Computed values

solid Nb2(C6H7P)4Cl8 (C6H7P has SMILES Pc1ccccc1), crystal type: molecular, space group: Pbca, formula units per cell: 4; rev-vdW-DF2; mean Nb–Cl bond distance 2.536 Å; mean Nb–P bond distance 2.627 Å; mean bridged Nb-Nb distance 2.785 Å; min. intermol. Cl-H dist. 2.63 Å; min. intermol. C-H dist. 2.70 Å; closest approach of hydrogen atoms in different molecules 2.17 Å